Computed values

PET-OMAD-S (machine-learned potential) predicts that TiTa2Mo4 in #12 (remark: without LO-TO splitting) has a top zone-centre optical mode of 255 cm⁻¹.